{"formula": "wurtzite GaN", "sg": "P63mc", "case": "In on Ga's site next to interstitial Be, in its lowest form at each charge", "xc": "HSE", "remark": "not checked against measurements", "relaxation volume (charge +2, Fermi level at the valence band top) [Å³]": 14.1, "relaxation volume (charge +2, Fermi level at the conduction band bottom) [Å³]": 26.3, "slope of the formation energy with tensile biaxial strain in the (001) plane (charge +2, Fermi level at the valence band top) [meV/%]": -266, "slope of the formation energy with tensile strain under uniaxial stress along [100] (charge +2, Fermi level at the valence band top, minimum over orientations) [meV/%]": -95, "slope of the formation energy with tensile strain under uniaxial stress along [100] (charge +2, Fermi level at the valence band top, maximum over orientations) [meV/%]": -80}
{"formula": "alpha-quartz SiO2", "sg": "P3221", "case": "vacancy of O next to a vacancy of Si, in its lowest form at each charge", "xc": "DD-r2SCAN", "remark": "depends on the cell's size; not checked against measurements", "relaxation volume (charge 0) [Å³]": -29.6, "slope of the formation energy with tensile biaxial strain in the (001) plane (charge 0) [meV/%]": -90, "slope of the formation energy with tensile strain under uniaxial stress along [100] (charge 0, minimum over orientations) [meV/%]": -122, "slope of the formation energy with tensile strain under uniaxial stress along [100] (charge 0, maximum over orientations) [meV/%]": 87}